Calculated properties

| formula | system | functional | remark | result |
|---|---|---|---|---|
| SiO2 on polar 4H-SiC surfaces | O atom (bonded to 2 Si at 1.61 to 1.75 Å with an angle of 127°; 2.6 Å from the defect's centre; 0.8 Å into the amorphous SiO2 from the interface at the Si face (0001) of 4H-SiC) at a C vacancy (charge -2; 1.3 Å into the 4H-SiC from the interface at the Si face (0001) of 4H-SiC) in a stack | r2SCAN ΔSCF on HSE06 geometries | atoms' shifts narrowly missed their lab check; one small model of the interface | core-level shift (CLS) of O 1s from its mean binding energy inside the pristine (defect-free) amorphous SiO2 -2.83 eV |
| a-InGaZnO (In:Ga:Zn = 1:2:1) | O atom (neighbours Ga at 1.82 Å (which has 4 O), Ga at 1.89 Å (4 O), Ga at 2.23 Å (5 O); 3.09 Å from the defect) at an O vacancy holding one H (charge -1; as H on metal; the missing O was bonded to 1 In and 2 Zn; nearest metals Zn at 1.7 Å, Zn at 1.9 Å, In at 2.3 Å, Ga at 3.3 Å and Ga at 3.7 Å) | HSE06 ΔSCF on r2SCAN geometries | not checked against measurements; a learned potential made the glass; metals trap two of the electrons, and in HSE06 such forms are almost never as stable as charge +1; without the cell's charged background, about 0.2 eV higher per unit of positive charge | ΔBE(O 1s) relative to the O mean in the defect-free film 0.51 eV |